First-principles data

At the LDA level, a parallel bilayer of H-MoTe2 sliding from AbA BcB to AbA CaC stacking (at +1% biaxial strain, sites lettered from the bottom, anions in capitals) (remark: not checked against measurements) shows a shear domain wall energy (Frenkel-Kontorova model) of 1.040 eV/nm, a FK-model line energy of a tensile stacking boundary of 1.661 eV/nm and a FK-model width of a tensile domain boundary of 4.62 nm.